1. Fe2Se2S (space group C2, monoclinic): SevenNet-0 (machine-learned potential) (remark: doubtful: it relaxed to a cell whose proportions differ from the given one's by over 8%) G_VRH 29.18 GPa, Hill-averaged Young's modulus 77.32 GPa, maximum phonon frequency at Γ (simulation cell) 304.3 cm-1, ΔH_mix relative to Fe2Se3 (R-3c) and Fe2S3 (R-3c) 10.15 meV/atom, isotropic Poisson ratio (VRH) 0.325, longitudinal wave speed cL in a polycrystal 4.209 km/s
2. CoPt2Cu (space group R3m, rhombohedral): PET-OMat-S (machine-learned potential) G_VRH 80.72 GPa, Hill-averaged Young's modulus 213.4 GPa, elastic constant C11 358.7 GPa, elastic constant C12 146.2 GPa, elastic constant C13 125.0 GPa, elastic constant C33 297.1 GPa
3. CsRb2Ag3AsP (space group R3m): PET-OMat-S (machine-learned potential) G_VRH 5.37 GPa, Hill-averaged Young's modulus 14.58 GPa, maximum phonon frequency at Γ (simulation cell) 284.1 cm-1, ΔH_mix relative to CsRb2Ag3As2 (R-3m) and CsRb2Ag3P2 (R-3m) 0.550 meV/atom, isotropic Poisson ratio (VRH) 0.357, longitudinal wave speed cL in a polycrystal 2.249 km/s
4. AgCu5 (space group P4/mmm): MACE-MPA-0 (machine-learned potential) G_VRH 41.23 GPa, Hill-averaged Young's modulus 110.9 GPa, elastic constant C11 186.3 GPa, elastic constant C12 67.96 GPa, elastic constant C13 109.5 GPa, elastic constant C33 132.3 GPa
5. Sc4TiMnNi6 (space group P-3m1, trigonal): MACE-MPA-0 (machine-learned potential) G_VRH 47.66 GPa, Hill-averaged Young's modulus 125.8 GPa, maximum phonon frequency at Γ (simulation cell) 277.3 cm-1, isotropic Poisson ratio (VRH) 0.320, longitudinal wave speed cL in a polycrystal 5.453 km/s, S-wave velocity of the polycrystalline material 2.807 km/s
6. Sc6GeS5 (space group C2/m): SevenNet-0 (machine-learned potential) G_VRH 29.21 GPa, Hill-averaged Young's modulus 78.98 GPa, isotropic Poisson ratio (VRH) 0.352, longitudinal wave speed cL in a polycrystal 5.822 km/s, S-wave velocity of the polycrystalline material 2.783 km/s, Debye temperature derived from elastic moduli 352.7 K
7. Zr4PdPt3In8 (space group I4/mmm): PET-OMat-S (machine-learned potential) G_VRH 34.95 GPa, Hill-averaged Young's modulus 94.64 GPa, maximum phonon frequency at Γ (simulation cell) 182.2 cm-1, ΔH_mix relative to ZrPdIn2 (P4/mmm) and ZrPtIn2 (P4/mmm) -3.466 meV/atom, isotropic Poisson ratio (VRH) 0.354, longitudinal wave speed cL in a polycrystal 3.894 km/s
8. DyBiV2O8 (space group I-4m2, tetragonal): SevenNet-0 (machine-learned potential) G_VRH 36.46 GPa, Hill-averaged Young's modulus 99.49 GPa, maximum phonon frequency at Γ (simulation cell) 844.4 cm-1, ΔH_mix relative to DyVO4 (I41/amd) and BiVO4 (I41/amd) 5.712 meV/atom, isotropic Poisson ratio (VRH) 0.364, longitudinal wave speed cL in a polycrystal 5.425 km/s
9. Ta6CrRu (space group I4/mmm, tetragonal): MACE-MPA-0 (machine-learned potential) G_VRH 84.55 GPa, Hill-averaged Young's modulus 229.5 GPa, elastic constant C11 380.1 GPa, elastic constant C12 230.2 GPa, elastic constant C13 198.4 GPa, elastic constant C33 395.1 GPa
10. Cd3Zn3Te3SSe2 (space group Cm, monoclinic): Stillinger-Weber (force field) G_VRH 27.08 GPa, Hill-averaged Young's modulus 70.68 GPa, maximum phonon frequency at Γ (simulation cell) 402.6 cm-1, ΔH_mix relative to Cd3Zn3S4Se2 (Cm) and Cd3Zn3Te4Se2 (Cm) 20.08 meV/atom, isotropic Poisson ratio (VRH) 0.305, longitudinal wave speed cL in a polycrystal 4.159 km/s
11. Ti4Mn4VFe3Al4 (space group P-43m): MACE-MPA-0 (machine-learned potential) G_VRH 86.74 GPa, Hill-averaged Young's modulus 214.3 GPa, maximum phonon frequency at Γ (simulation cell) 345.8 cm-1, isotropic Poisson ratio (VRH) 0.235, longitudinal wave speed cL in a polycrystal 6.533 km/s, S-wave velocity of the polycrystalline material 3.843 km/s
12. WNi6Cu5 (space group Cmmm, orthorhombic): EAM (force field) (remark: doubtful: it relaxed to a cell whose proportions differ from the given one's by over 8%) G_VRH 60.42 GPa, Hill-averaged Young's modulus 160.4 GPa, maximum phonon frequency at Γ (simulation cell) 300.4 cm-1, isotropic Poisson ratio (VRH) 0.327, longitudinal wave speed cL in a polycrystal 4.792 km/s, S-wave velocity of the polycrystalline material 2.429 km/s